Computed values

An O atom (bonded to 1 In and 3 Zn; to 1 In and 2 Zn without the defect; 2.58 Å from the defect) at an O vacancy holding one H (charge +1; as H on metal; the missing O was bonded to 2 In and 2 Zn; nearest metals Zn at 1.8 Å, In at 2.1 Å, In at 2.5 Å, Zn at 2.6 Å and In at 3.1 Å) in amorphous indium gallium zinc oxide with an atomic ratio of In:Ga:Zn = 3:1:2 was studied in LAK on r2SCAN geometries (remark: such values missed their lab check; a learned potential made the glass), where its nuclear quadrupole coupling constant C_Q of ¹⁷O equals -3.19 MHz. An O atom (neighbours Zn at 1.96 Å (which has 4 O), Zn at 2.03 Å (4 O), In at 2.05 Å (5 O), In at 2.42 Å (3 O); 3.21 Å from the defect) at an O vacancy holding one H (charge -1; as H on metal; the missing O was bonded to 1 In and 3 Zn; nearest metals Zn at 1.8 Å, Zn at 2.1 Å, In at 2.2 Å, Zn at 2.4 Å and Zn at 3.3 Å) in amorphous ternary oxide containing indium and zinc in a mole ratio of 1 to 1 was studied in r²SCAN (remark: such values missed their lab check; a learned potential made the glass; it may ionize in a larger cell; metals trap two of the electrons, and in HSE06 such forms are almost never as stable as charge +1; the sign means little, as η is near 1), where its nuclear quadrupole coupling constant C_Q of ¹⁷O equals 2.53 MHz and its quadrupole asymmetry parameter η equals 0.94. An O atom (bonded to 1 In, 1 Ga and 2 Zn at 1.77 to 2.38 Å) in amorphous form of InGaZnO4 (defect-free, quenched sample 8) was studied in r²SCAN (remark: such values missed their lab check; a learned potential made the glass), where its nuclear quadrupole coupling constant C_Q of ¹⁷O equals -3.30 MHz and its quadrupole asymmetry parameter η equals 0.75. Within r²SCAN, an O atom (bonded to 2 In, 1 Ga and 1 Zn; 2.19 Å from the defect) at interstitial H (charge +1; as a hydroxyl; nearest metals Zn at 2.3 Å, In at 2.4 Å, In at 2.5 Å, Zn at 2.6 Å and In at 3.0 Å) in amorphous In-Ga-Zn oxide (In:Ga:Zn = 5:1:6) (remark: such values missed their lab check; a learned potential made the glass) is found to have a nuclear quadrupole coupling constant C_Q of ¹⁷O of -2.64 MHz and a quadrupole asymmetry parameter η of 0.88. An O atom (bonded to 3 In; 2.93 Å from the defect) at an O vacancy holding one H (charge +1; as H on metal; the missing O was bonded to 3 In and 1 Zn; nearest metals In at 2.1 Å, In at 2.3 Å, Zn at 2.4 Å, In at 2.7 Å and Zn at 3.1 Å) in amorphous indium gallium zinc oxide with an atomic ratio of In:Ga:Zn = 4:2:3 was studied in LAK on r2SCAN geometries (remark: such values missed their lab check; a learned potential made the glass), where its nuclear quadrupole coupling constant C_Q of ¹⁷O equals 4.50 MHz. An O atom (bonded to 2 In, 1 Ga and 1 Zn at 1.85 to 2.30 Å) in amorphous indium gallium zinc oxide with an atomic ratio of In:Ga:Zn = 1:1:2 (defect-free, quenched sample 2) was studied in r2SCAN with semicore states (remark: such values missed their lab check; a learned potential made the glass), where its nuclear quadrupole coupling constant C_Q of ¹⁷O equals -2.53 MHz. An O atom (bonded to 1 In, 2 Ga and 1 Zn; 3.60 Å from the defect) at an O vacancy holding one H (charge +1; as H on metal; the missing O was bonded to 2 In and 1 Ga; nearest metals In at 2.0 Å, In at 2.2 Å, Ga at 2.9 Å, In at 3.3 Å and In at 3.9 Å) in amorphous In-Ga-Zn oxide (In:Ga:Zn = 4:1:1) was studied in LAK on r2SCAN geometries (remark: such values missed their lab check; a learned potential made the glass; includes a lasting rearrangement of the glass), where its nuclear quadrupole coupling constant C_Q of ¹⁷O equals 4.27 MHz. An O atom (bonded to 3 Ga; 3.00 Å from the defect) at an O vacancy holding one H (charge +1; as H on metal; the missing O was bonded to 3 Ga; nearest metals Ga at 2.0 Å, Ga at 2.4 Å, Ga at 2.5 Å, Ga at 3.1 Å and Zn at 3.5 Å) in amorphous Ga-Zn oxide (Ga:Zn = 5:1) was studied in HSE06 on r2SCAN geometries (remark: such values missed their lab check; a learned potential made the glass), where its nuclear quadrupole coupling constant C_Q of ¹⁷O equals 6.05 MHz. Within LAK on r2SCAN geometries, an O atom (bonded to 2 In and 2 Ga; 3.39 Å from the defect) at an O vacancy holding one H (charge -1; as H on metal; the missing O was bonded to 1 In and 2 Ga; nearest metals In at 1.5 Å, Ga at 1.7 Å, Ga at 2.7 Å, Ga at 3.5 Å and In at 3.7 Å) in amorphous ternary oxide containing indium and gallium in a mole ratio of 1 to 1 (remark: such values missed their lab check; a learned potential made the glass; metals trap two of the electrons, and in HSE06 such forms are almost never as stable as charge +1) is found to have a nuclear quadrupole coupling constant C_Q of ¹⁷O of 3.27 MHz. Within HSE06 on r2SCAN geometries, an O atom (bonded to 4 In at 2.10 to 2.32 Å) in amorphous indium gallium zinc oxide with an atomic ratio of In:Ga:Zn = 10:1:1 (defect-free, quenched sample 2) (remark: such values missed their lab check; a learned potential made the glass) is found to have a nuclear quadrupole coupling constant C_Q of ¹⁷O of -1.06 MHz. Within LAK on r2SCAN geometries, an O atom (bonded to 1 In and 4 Zn at 2.00 to 2.34 Å) in amorphous ternary oxide containing indium and zinc in a mole ratio of 1 to 3 (defect-free, quenched sample 2) (remark: such values missed their lab check; a learned potential made the glass) is found to have a nuclear quadrupole coupling constant C_Q of ¹⁷O of 2.40 MHz. Within HSE06 on r2SCAN geometries, an O atom (bonded to 1 In, 2 Ga and 1 Zn; 3.83 Å from the defect) at an O vacancy holding one H (charge -1; as H on metal; the missing O was bonded to 1 Ga and 3 Zn; nearest metals Ga at 1.6 Å, Zn at 1.6 Å, Ga at 2.0 Å, Ga at 3.2 Å and Ga at 3.3 Å) in amorphous In-Ga-Zn oxide (In:Ga:Zn = 1:3:2) (remark: such values missed their lab check; a learned potential made the glass; it may ionize in a larger cell; metals trap two of the electrons, and in HSE06 such forms are almost never as stable as charge +1) is found to have a nuclear quadrupole coupling constant C_Q of ¹⁷O of 3.77 MHz. An O atom (bonded to 4 Zn; 2.70 Å from the defect) at interstitial H (charge -1; as a hydroxyl; nearest metals Zn at 2.4 Å, Ga at 2.5 Å, Zn at 2.6 Å, Ga at 2.7 Å and Zn at 2.7 Å) in amorphous indium gallium zinc oxide with an atomic ratio of In:Ga:Zn = 1:2:1 was studied in LAK on r2SCAN geometries (remark: such values missed their lab check; a learned potential made the glass; it may ionize in a larger cell; metals trap two of the electrons, and in HSE06 such forms are almost never as stable as charge +1; the sign means little, as η is near 1), where its nuclear quadrupole coupling constant C_Q of ¹⁷O equals -1.65 MHz. Within r²SCAN, an O atom (bonded to 2 In, 1 Ga and 1 Zn; 3.21 Å from the defect) at interstitial H (charge -1; as H on metal; nearest metals Zn at 1.8 Å, In at 1.8 Å, Ga at 2.5 Å, Ga at 3.1 Å and In at 3.2 Å) in amorphous indium gallium zinc oxide with an atomic ratio of In:Ga:Zn = 2:2:1 (remark: such values missed their lab check; a learned potential made the glass; usually not the lowest form at this charge; the sign means little, as η is near 1) is found to have a nuclear quadrupole coupling constant C_Q of ¹⁷O of 1.98 MHz and a quadrupole asymmetry parameter η of 0.91. An O atom (bonded to 2 In and 1 Ga; 3.45 Å from the defect) at interstitial H (charge -1; as a hydroxyl; nearest metals In at 2.7 Å, In at 2.8 Å, In at 2.9 Å, Ga at 2.9 Å and Zn at 3.1 Å) in amorphous In-Ga-Zn oxide (In:Ga:Zn = 3:1:1) was studied in r²SCAN (remark: such values missed their lab check; a learned potential made the glass; it may ionize in a larger cell; metals trap two of the electrons, and in HSE06 such forms are almost never as stable as charge +1; includes a lasting rearrangement of the glass), where its nuclear quadrupole coupling constant C_Q of ¹⁷O equals 5.65 MHz and its quadrupole asymmetry parameter η equals 0.46. An O atom (bonded to 1 In, 2 Ga and 1 Zn; 3.44 Å from the defect) at an O vacancy (charge +2; the missing O was bonded to 2 Ga and 1 Zn; nearest metals Zn at 2.0 Å, Ga at 2.2 Å, Ga at 2.3 Å, Ga at 2.5 Å and Ga at 3.3 Å) in amorphous indium gallium zinc oxide with an atomic ratio of In:Ga:Zn = 2:1:1 was studied in LAK on r2SCAN geometries (remark: such values missed their lab check; a learned potential made the glass), where its nuclear quadrupole coupling constant C_Q of ¹⁷O equals 1.65 MHz. An O atom (bonded to 4 In; to 3 In and 1 Zn without the defect; 2.63 Å from the defect) at interstitial H (charge -1; as H on metal; nearest metals Zn at 1.7 Å, In at 1.9 Å, In at 2.9 Å, Zn at 3.1 Å and In at 3.5 Å) in amorphous indium gallium zinc oxide with an atomic ratio of In:Ga:Zn = 5:1:3 was studied in LAK on r2SCAN geometries (remark: such values missed their lab check; a learned potential made the glass; usually not the lowest form at this charge; includes a lasting rearrangement of the glass), where its nuclear quadrupole coupling constant C_Q of ¹⁷O equals 3.86 MHz.